bare NiAl(110) surface, tetrakis(tert-butoxo)hafnium adsorbed, 0.92 nm² cell by r²SCAN+rVV10 (remark: crowded by its periodic images) → nearest-neighbor distance from the molecule's O to surface Al 1.90 angstrom, nearest-neighbor distance from the molecule's Hf to surface Al 3.12 angstrom, nearest-neighbor distance from the molecule's Hf to surface Ni 3.06 angstrom, maximum Hf-O bond strain in the molecule on adsorption 10 %, net Bader charge of the adsorbed molecule -0.56 e